DFT results

According to HSE06 on r²SCAN geometries, a Zn atom (bonded to 3 O and 1 H; to 4 O without the defect; 1.74 Å from the defect) at an O vacancy holding one H (charge +1; as H on metal; the missing O was bonded to 1 Ga and 2 Zn; nearest metals Ga at 1.9 Å, Zn at 2.1 Å, Zn at 2.2 Å, Zn at 3.0 Å and Ga at 3.0 Å) in amorphous InGaZnO4 of low density (5.24 g/cm³) (remark: such values missed their lab check; a learned potential made the glass; includes a lasting rearrangement of the glass) has a ⁶⁷Zn NMR quadrupolar coupling parameter C_Q of -26.8 MHz.